Calculated properties

HSE06 on r²SCAN geometries run on 3C-SiC (F-43m) with Sn on 3.12% of the C sites (1.5×10²¹ cm⁻³), periodic array of neutral dopants, at the undoped r2SCAN lattice, no spin-orbit coupling (remark: not checked against measurements; the valence band edge is ill-defined) finished: computed mean energy of the second-lowest Sn p level in the gap (above the valence band edge) = 0.950 eV, computed bottom of the second-lowest Sn p level in the gap (above the valence band edge) = 0.950 eV, computed top of the second-lowest Sn p level in the gap (above the valence band edge) = 0.950 eV, filling of the second-lowest Sn p level in the gap = 100 %, share on Sn of the second-lowest Sn p level in the gap = 32 %